When the intermediate in the aqueous cleavage of the Si-O bond of Si(OH)2(O⁻)-OSiH3 (a cluster model of SiO2 in an alkali) by F⁻ (3 further explicit waters, etchant at 1 mol/L, associative path; at this point: adduct) is calculated with B3LYP-D4/C-PCM (remark: continuum solvation is poor at so high a charge), the Si–O distance to the leaving group is 1.770 Å, the Si–F distance to the incoming group is 1.829 Å and the bond angle between the newly attached and departing groups is 171 deg. We ran B3LYP-D4/C-PCM on the third transition state in the aqueous cleavage of the Si-O bond of Si(OH)F2-OSiH3 (a cluster model of SiO2) by water (helped by H3PO4) (3 further explicit waters, etchant at 1 mol/L, associative path; at this point: H transfer) and found that its Si–O distance to the leaving group is 1.805 Å and its imaginary frequency (absolute value) is 588 1/cm. We ran B3LYP-D4/C-PCM on the third saddle point along the reaction path for Si–O bond rupture by H2SO4 in water-solvated Si(OH)2F-OSi(OH)3 (cluster model for SiO2) (3 further explicit waters, etchant at 1 mol/L, its parts already together, associative path; at this point: Si-O breaks) and found that its Si–O distance to the leaving group is 2.284 Å and its imaginary frequency (absolute value) is 134 1/cm. When the second transition state in the aqueous cleavage of the Si-O bond of Si(CH3)2(OH)-OSiH3 (a cluster model of a low-k organosilicate) by HF2⁻ (3 further explicit waters, etchant at 1 mol/L, associative path; at this point: Si-O breaks and H transfer) is calculated with B3LYP-D4/C-PCM, the Si–O distance to the leaving group is 2.104 Å and the imaginary frequency (absolute value) is 135 1/cm. We ran B3LYP-D4/C-PCM on the intermediate in the aqueous cleavage of the Si-O bond of Si(CH3)2(CH2OC(O)(C(CH3)(=CH2)))-OCH3 by acid hydrolysis with H3O⁺ (3 further explicit waters, etchant at 1 mol/L, associative path; at this point: adduct) and found that its Si–O distance to the leaving group is 1.894 Å. When the second intermediate in the aqueous cleavage of the Si-O bond of Si(OH)3-OAs(OH)2 (a cluster model of arsenic-doped oxide) by H3PO4 (3 further explicit waters, etchant at 1 mol/L, associative path; at this point: adduct) is calculated with B3LYP-D4/C-PCM, the Si–O distance to the leaving group is 1.975 Å. We ran B3LYP-D4/C-PCM on the third transition state in the aqueous cleavage of the Si-O bond of SiF3-OSi(OH)3 (a cluster model of SiO2) by HF with H3PO4 (3 further explicit waters, etchant at 1 mol/L, its parts already together, associative path; at this point: H transfer) and found that its Si–O distance to the leaving group is 1.837 Å and its imaginary frequency (absolute value) is 229 1/cm. When the fourth transition state in the aqueous cleavage of the Si-O bond of SiF2-O in the ring SiF2O(SiH2O)4 (a cluster model of SiO2) by acid hydrolysis with H3O⁺ (3 further explicit waters, etchant at 1 mol/L, associative path; at this point: Si-O breaks) is calculated with B3LYP-D4/C-PCM, the Si–O distance to the leaving group is 2.308 Å and the imaginary frequency (absolute value) is 132 1/cm.